Simulation summary

crystal  space group  method  strongest infrared line [cm-1]  strongest infrared line's intensity [km/mol]  total infrared intensity [km/mol]  highest polar longitudinal frequency [cm-1]
Rb2Li14Pb3O14  Immm  DFT (r2SCAN)  542  3051  16974  699